Simulation summary

According to r²SCAN, Mo3BN5 (space group Cm, No. 8) (remark: the magnetic order is undecided) has a maximum local moment m_max of 0.61 Bohr magnetons, a Js of 0.02 T, an absolute spin polarisation at the Fermi level of 46 % and a ferromagnetic stabilization energy relative to the lowest competing magnetic order of 0.0 meV per magnetic atom.

At the r²SCAN level, UZrMo4 (space group R3m, No. 160) shows an average volume per atom of 18.8 A^3/atom.

At the r²SCAN level, NiPt (space group R-3m, No. 166) shows a modulus of rigidity of 105 GPa and a Young's modulus E of 272 GPa.

At the r²SCAN level, LiV4TlC42S8 (space group P3, No. 143) shows a density of 2.74 g/cm3, an E_compound − E_competing phases of 20 meV atom⁻¹, an atomisation energy per atom of 6.80 eV per atom and a DOS at the Fermi level of 0.07 per eV per atom.